DFT results

## Rb4CuSi2O7 (P-1), neutral O interstitial, 28-atom cell, from the pure elements
DFT (PBEsol) results
defect formation energy: 0.8 eV

## ScMo2Fe9 (No. 166), neutral missing Mo atom (v_{Mo}), 36-atom supercell, referenced to the pure elements
SevenNet-l3i5 (machine-learned potential) results
defect formation energy: 2.5 eV

## BaNi3Ge2 (No. 194), neutral missing Ni atom (v_{Ni}) (12-fold site), 36-atom supercell, referenced to the pure elements
DFT (r2SCAN) results
defect formation energy: 0.8 eV

## W2S2SeTe (No. 156), neutral missing S atom (v_{S}) (site 1 of 4), 36-atom supercell, referenced to the pure elements
DFT (r2SCAN) results
remark: doubtful: it includes the strain energy of another functional's geometry
defect formation energy: 3.7 eV

## Ti3Al2 (No. 166), neutral C in an interstitial position (C_{i}), 35-atom simulation cell, Ti-rich chemical potentials
DFT (PBEsol) results
defect formation energy: -0.4 eV

## Y2HfIr3 (P4/mmm), neutral Ir vacancy (12-fold site), 24-atom cell, from the pure elements
vdW-DF-cx results
remark: doubtful: it includes the strain energy of another functional's geometry
defect formation energy: 1.6 eV

## InGa4Te7 (No. 31), neutral missing Ga atom (v_{Ga}) (site 1 of 2), 24-atom supercell, referenced to the pure elements
hybrid DFT (HSE06) results
remark: doubtful: it includes the strain energy of another functional's geometry
defect formation energy: 1.9 eV

## Fe3Co3PdNi9 (No. 6), neutral antisite Fe on the Ni sublattice (Fe_{Ni}) (site 6 of 9), 32-atom supercell, referenced to the pure elements
DFT (r2SCAN) results
defect formation energy: 0.1 eV

## Ta3W2Fe (No. 123), neutral antisite Fe on the Ta sublattice (Fe_{Ta}) (8-fold site), 24-atom supercell, referenced to the pure elements
r2SCAN+rVV10 results
defect formation energy: 1.5 eV

## La8P3Se5 (No. 166), neutral antisite P on the Se sublattice (P_{Se}) (site 3 of 3), 32-atom supercell, referenced to the pure elements
DFT (PBEsol) results
defect formation energy: 0.9 eV

## Co3GaAl3 (R-3m), neutral Al-on-Ga antisite, 28-atom cell, from the pure elements
DFT (LDA) results
remark: doubtful: it includes the strain energy of another functional's geometry
defect formation energy: -0.4 eV

## Co2PtPdSi2 (No. 99), neutral antisite Pd on the Si sublattice (Pd_{Si}) (next to 4 Co, 4 Pd and 1 Pt), 24-atom supercell, referenced to the pure elements
PET-OMat-S (machine-learned potential) results
defect formation energy: 3.2 eV